Simulation summary

According to RPBE on rescaled r²SCAN geometries, a free-standing (100) slab, 1.71 nm thick, of Pt-Al compound PtAl in P2₁3 (at 300 K, transport along the less conducting in-plane <100> axis, 14 atomic layers thick, two Al/Pt surfaces each cut 0.92 Å above the adjacent Al/Pt layer) (remark: not checked against measurements) has a ballistic conductance per width of 4.95 G₀/nm, a ballistic conductance per cross-sectional area of 0.222 ×10¹⁵ S/m², a ratio to the bulk's ballistic conductance per area of 0.956 and a ratio to the bulk's conductivity (at the same constant relaxation time) of 0.896.
At the PBEsol on rescaled r²SCAN geometries level, a free-standing (101) slab, 1.78 nm thick, of MoSi₂ (molybdenum silicide) in I4/mmm (slab of 18 atomic planes cleaved to leave Si 0.99 Å above the underlying Mo plane on each face, conduction along [11̄1̄] at 300 K) (remark: not checked against measurements) shows a ballistic conductance per width of 7.08 G₀/nm, a ballistic conductance per cross-sectional area of 0.309 ×10¹⁵ S/m², a ratio to the bulk's ballistic conductance per area of 1.99 and a ratio to the bulk's conductivity (at the same constant relaxation time) of 1.09.
At the RPBE on rescaled r²SCAN geometries level, a free-standing (0001) slab, 1.71 nm thick, of Ru in P6₃/mmc (thickness: 8 atomic layers, top-side adsorbate: ordered O at 7.9 atoms/nm², temperature: 300 K, transport direction: [11̄00]) (remark: not checked against measurements) shows a ballistic conductance per width of 28.3 G₀/nm, a ballistic conductance per cross-sectional area of 1.27 ×10¹⁵ S/m², a ratio to the bulk's ballistic conductance per area of 0.920, a ratio to the bulk's conductivity (at the same constant relaxation time) of 0.660 and a ratio to the clean film's ballistic conductance (along the same crystal direction) of 0.864.
At the r2SCAN meta-GGA level, a free-standing (111) slab, 0.62 nm thick, of NiSi₂ (nickel silicide) in Fm3̄m (slab of 6 atomic planes cleaved to leave Si 0.78 Å above the underlying Ni plane on each face, conduction along [12̄1] at 300 K) (remark: not checked against measurements; a slightly lower magnetic state may exist) shows a ballistic conductance per width (Fermi level shifted by -0.2 eV) of 3.59 G₀/nm, a ballistic conductance per width (Fermi level shifted by -0.1 eV) of 3.56 G₀/nm, a ballistic conductance per width (Fermi level shifted by +0.1 eV) of 5.53 G₀/nm and a ballistic conductance per width (Fermi level shifted by +0.2 eV) of 5.41 G₀/nm.
At the r2SCAN meta-GGA level, a free-standing 1.05 nm thick (110) film of RuAl in Pm-3m (5 atomic layers, 300 K, current along [1-10]) (remark: not checked against measurements; magnetic here, unlike the bulk, perhaps spuriously; functionals differ widely on its moments) shows a ballistic conductance per width (Fermi level shifted by -0.2 eV) of 13.9 G₀/nm, a ballistic conductance per width (Fermi level shifted by -0.1 eV) of 13.0 G₀/nm, a ballistic conductance per width (Fermi level shifted by +0.1 eV) of 10.9 G₀/nm and a ballistic conductance per width (Fermi level shifted by +0.2 eV) of 9.22 G₀/nm.
According to RPBE on rescaled r²SCAN geometries, a free-standing (100) slab, 3 nm thick, of Mo in Im3̄m (number of atomic layers: 19, T: 300 K, transport axis: [011]) (remark: not checked against measurements) has a ballistic conductance per width (Fermi level shifted by -0.2 eV) of 33.2 G₀/nm, a ballistic conductance per width (Fermi level shifted by -0.1 eV) of 30.6 G₀/nm, a ballistic conductance per width (Fermi level shifted by +0.1 eV) of 31.5 G₀/nm and a ballistic conductance per width (Fermi level shifted by +0.2 eV) of 34.9 G₀/nm.
According to r2SCAN meta-GGA, a free-standing 1.15 nm thick (111) film of Al in Fm-3m (5 atomic layers, with 7.3 H atoms/nm² adsorbed in an ordered layer on the top face, 300 K, current along [1-21]) (remark: not checked against measurements; the adsorbed layer is unstable against desorbing as molecules) has a ballistic conductance per width of 15.0 G₀/nm, a ballistic conductance per cross-sectional area of 1.01 ×10¹⁵ S/m², a ratio to the bulk's ballistic conductance per area of 0.709, a ratio to the bulk's conductivity (at the same constant relaxation time) of 0.458 and a ratio to the clean film's ballistic conductance (along the same crystal direction) of 0.705.
According to r2SCAN meta-GGA, a free-standing (0001) slab, 1.11 nm thick, of MoP (molybdenum phosphide) in P6̄m2 (7 atomic planes, Mo termination on each side, ordered F adsorption on the top surface at 5.5 atoms nm⁻², [11̄00] transport at 300 K) (remark: not checked against measurements; magnetic here, unlike the bulk, perhaps spuriously; functionals differ widely on its moments) has a ballistic conductance per width of 7.33 G₀/nm, a ballistic conductance per cross-sectional area of 0.510 ×10¹⁵ S/m², a ratio to the bulk's ballistic conductance per area of 0.860, a ratio to the bulk's conductivity (at the same constant relaxation time) of 0.403, a share of the ballistic conductance in the majority spin channel of 51 % and a ratio to the clean film's ballistic conductance (along the same crystal direction) of 0.883.
At the PBEsol + non-self-consistent spin-orbit coupling level, a free-standing (111) slab, 1.81 nm thick, of Pt in Fm3̄m (number of atomic layers: 8, T: 300 K, transport axis: [101̄]) (remark: not checked against measurements) shows a ballistic conductance per width (Fermi level shifted by -0.2 eV) of 38.9 G₀/nm, a ballistic conductance per width (Fermi level shifted by -0.1 eV) of 38.4 G₀/nm, a ballistic conductance per width (Fermi level shifted by +0.1 eV) of 32.5 G₀/nm and a ballistic conductance per width (Fermi level shifted by +0.2 eV) of 29.1 G₀/nm.
At the r2SCAN meta-GGA level, a free-standing (110) slab, 1.17 nm thick, of Ta in Im3̄m (thickness: 5 atomic layers, top-side adsorbate: ordered Cl at 6.5 atoms/nm², temperature: 300 K, transport direction: [001]) (remark: not checked against measurements) shows a ballistic conductance per width (Fermi level shifted by -0.2 eV) of 22.6 G₀/nm, a ballistic conductance per width (Fermi level shifted by -0.1 eV) of 21.4 G₀/nm, a ballistic conductance per width (Fermi level shifted by +0.1 eV) of 20.0 G₀/nm and a ballistic conductance per width (Fermi level shifted by +0.2 eV) of 19.5 G₀/nm.
At the r2SCAN meta-GGA level, a free-standing (100) slab, 0.51 nm thick, of NiSi (nickel silicide) in Pnma (slab of 8 atomic planes cleaved to leave Si 0.87 Å above the underlying Ni plane on each face, conduction along [001] at 300 K) (remark: not checked against measurements) shows a ballistic conductance per width of 5.06 G₀/nm, a ballistic conductance per cross-sectional area of 0.766 ×10¹⁵ S/m², a ratio to the bulk's ballistic conductance per area of 1.53 and a ratio to the bulk's conductivity (at the same constant relaxation time) of 0.963.
At the PBEsol + non-self-consistent spin-orbit coupling on rescaled r²SCAN geometries level, a free-standing 0.44 nm thick (100) film of Ru2Si in Pnma (10 atomic layers, both faces Ru-terminated and cut 0.18 Å above the next Si layer, 300 K, current along [001]) (remark: not checked against measurements; functionals differ widely on its moments) shows a ballistic conductance per width (Fermi level shifted by -0.2 eV) of 2.93 G₀/nm, a ballistic conductance per width (Fermi level shifted by -0.1 eV) of 3.07 G₀/nm, a ballistic conductance per width (Fermi level shifted by +0.1 eV) of 2.06 G₀/nm and a ballistic conductance per width (Fermi level shifted by +0.2 eV) of 1.97 G₀/nm.
According to RPBE on rescaled r²SCAN geometries, a free-standing (110) slab, 3.03 nm thick, of Cu in Fm3̄m (number of atomic layers: 24, T: 300 K, transport axis: [11̄0]) (remark: not checked against measurements) has a ballistic conductance per width of 44.0 G₀/nm, a ballistic conductance per cross-sectional area of 1.09 ×10¹⁵ S/m², a ratio to the bulk's ballistic conductance per area of 0.979 and a ratio to the bulk's conductivity (at the same constant relaxation time) of 0.931.
According to r2SCAN meta-GGA, a free-standing (100) slab, 1.1 nm thick, of CoSi (cobalt silicide) in P2₁3 (20-atomic-layer slab, both sides Co/Si-terminated and cleaved 0.87 Å above the next Co/Si plane, top side covered by an ordered O overlayer (5.2 atoms nm⁻²), at 300 K, current parallel to the less conductive in-plane <100> axis) (remark: not checked against measurements; magnetic here, unlike the bulk, perhaps spuriously) has a ballistic conductance per width (Fermi level shifted by -0.2 eV) of 2.98 G₀/nm, a ballistic conductance per width (Fermi level shifted by -0.1 eV) of 2.64 G₀/nm, a ballistic conductance per width (Fermi level shifted by +0.1 eV) of 2.30 G₀/nm and a ballistic conductance per width (Fermi level shifted by +0.2 eV) of 2.03 G₀/nm.
According to r2SCAN meta-GGA, a free-standing 0.33 nm thick (100) film of TiSi in Pnma (4 atomic layers, both faces Ti-terminated and cut 0.86 Å above the next Si layer, 300 K, current along [001]) (remark: not checked against measurements; very sensitive to the Fermi level) has a ballistic conductance per width (Fermi level shifted by -0.2 eV) of 3.14 G₀/nm, a ballistic conductance per width (Fermi level shifted by -0.1 eV) of 1.62 G₀/nm, a ballistic conductance per width (Fermi level shifted by +0.1 eV) of 1.07 G₀/nm and a ballistic conductance per width (Fermi level shifted by +0.2 eV) of 1.83 G₀/nm.
According to PBEsol + non-self-consistent spin-orbit coupling on rescaled r²SCAN geometries, a free-standing (101̄0) slab, 0.76 nm thick, of TaN (tantalum nitride) in P6̄m2 (thickness: 6 atomic layers, surfaces: nonequivalent, top termination: Ta, temperature: 300 K, current direction: [0001]) (remark: not checked against measurements) has a ballistic conductance per width (Fermi level shifted by -0.2 eV) of 3.85 G₀/nm, a ballistic conductance per width (Fermi level shifted by -0.1 eV) of 3.74 G₀/nm, a ballistic conductance per width (Fermi level shifted by +0.1 eV) of 4.78 G₀/nm and a ballistic conductance per width (Fermi level shifted by +0.2 eV) of 4.75 G₀/nm.
At the PBEsol + non-self-consistent spin-orbit coupling on rescaled r²SCAN geometries level, a free-standing (111) slab, 1.78 nm thick, of Ir in Fm3̄m (thickness: 8 atomic layers, top-side adsorbate: ordered F at 7.8 atoms/nm², temperature: 300 K, transport direction: [101̄]) (remark: not checked against measurements) shows a ballistic conductance per width (Fermi level shifted by -0.2 eV) of 31.6 G₀/nm, a ballistic conductance per width (Fermi level shifted by -0.1 eV) of 31.0 G₀/nm, a ballistic conductance per width (Fermi level shifted by +0.1 eV) of 30.1 G₀/nm and a ballistic conductance per width (Fermi level shifted by +0.2 eV) of 28.9 G₀/nm.
At the r2SCAN meta-GGA level, a free-standing (100) slab, 2.96 nm thick, of TiN (titanium nitride) in Fm3̄m (number of atomic layers: 14, T: 300 K, transport axis: [001]) (remark: not checked against measurements) shows a ballistic conductance per width of 42.0 G₀/nm, a ballistic conductance per cross-sectional area of 1.10 ×10¹⁵ S/m², a ratio to the bulk's ballistic conductance per area of 0.975 and a ratio to the bulk's conductivity (at the same constant relaxation time) of 0.924.
At the r2SCAN meta-GGA level, a free-standing (111) slab, 1.42 nm thick, of Ag in Fm3̄m (number of atomic layers: 6, T: 300 K, transport axis: [101̄]) (remark: not checked against measurements) shows a ballistic conductance per width of 16.7 G₀/nm, a ballistic conductance per cross-sectional area of 0.912 ×10¹⁵ S/m², a ratio to the bulk's ballistic conductance per area of 1.01 and a ratio to the bulk's conductivity (at the same constant relaxation time) of 0.965.
According to r2SCAN meta-GGA, a free-standing (100) slab, 2.28 nm thick, of Rh in Fm3̄m (number of atomic layers: 12, T: 300 K, transport axis: [011]) (remark: not checked against measurements) has a ballistic conductance per width of 52.9 G₀/nm, a ballistic conductance per cross-sectional area of 1.79 ×10¹⁵ S/m², a ratio to the bulk's ballistic conductance per area of 0.776 and a ratio to the bulk's conductivity (at the same constant relaxation time) of 0.605.
According to RPBE on rescaled r²SCAN geometries, a free-standing (112) slab, 1.13 nm thick, of NbAs (niobium arsenide) in I4₁md (thickness: 10 atomic layers, surfaces: nonequivalent, top termination: Nb, temperature: 300 K, current direction: [11̄0]) (remark: not checked against measurements; functionals differ widely on its moments) has a ballistic conductance per width of 1.95 G₀/nm, a ballistic conductance per cross-sectional area of 0.133 ×10¹⁵ S/m², a ratio to the bulk's ballistic conductance per area of 2.20, a ratio to the bulk's conductivity (at the same constant relaxation time) of 0.500 and a share of the ballistic conductance in the majority spin channel of 51 %.
According to PBEsol + non-self-consistent spin-orbit coupling on rescaled r²SCAN geometries, a free-standing (100) slab, 0.64 nm thick, of Mo₂N (molybdenum nitride) in I4₁/amd (number of atomic layers: 3, T: 300 K, transport axis: [010]) (remark: not checked against measurements) has a ballistic conductance per width of 5.63 G₀/nm, a ballistic conductance per cross-sectional area of 0.687 ×10¹⁵ S/m², a ratio to the bulk's ballistic conductance per area of 0.730 and a ratio to the bulk's conductivity (at the same constant relaxation time) of 0.680.
According to r2SCAN meta-GGA, a free-standing 1.21 nm thick (110) film of NiAl in Pm-3m (6 atomic layers, with 8.6 Cl atoms/nm² adsorbed in an ordered layer on the top face, 300 K, current along [001]) (remark: not checked against measurements; the adsorbed atoms are so close that they probably repel and overlap) has a ballistic conductance per width (Fermi level shifted by -0.2 eV) of 13.5 G₀/nm, a ballistic conductance per width (Fermi level shifted by -0.1 eV) of 14.2 G₀/nm, a ballistic conductance per width (Fermi level shifted by +0.1 eV) of 13.9 G₀/nm and a ballistic conductance per width (Fermi level shifted by +0.2 eV) of 13.4 G₀/nm.
According to RPBE on rescaled r²SCAN geometries, a free-standing (0001) slab, 2.38 nm thick, of Os in P6₃/mmc (number of atomic layers: 11, T: 300 K, transport axis: [11̄00]) (remark: not checked against measurements) has a ballistic conductance per width (Fermi level shifted by -0.2 eV) of 38.1 G₀/nm, a ballistic conductance per width (Fermi level shifted by -0.1 eV) of 37.8 G₀/nm, a ballistic conductance per width (Fermi level shifted by +0.1 eV) of 37.6 G₀/nm and a ballistic conductance per width (Fermi level shifted by +0.2 eV) of 37.6 G₀/nm.